Task: estimate the r²SCAN result for an O atom (bonded to 3 Ga; 2.58 Å from the defect) at interstitial H (charge -1; as H on metal; nearest metals Ga at 1.7 Å, Ga at 2.0 Å, Zn at 2.9 Å, Ga at 2.9 Å and Ga at 3.4 Å) in a-InGaZnO4 (low density, 5.53 g/cc) (remark: such values missed their lab check; a learned potential made the glass; usually not the lowest form at this charge; includes a lasting rearrangement of the glass).
Answer: ¹⁷O quadrupolar coupling constant C_Q 5.11 MHz and quadrupolar asymmetry parameter ηQ 0.17